DFT results

According to HSE, the rhombohedral BaZn2Al (11-20) surface in R3m, No. 160 (film thickness 8.7 Å) has a computed bandgap of 0.0 eV.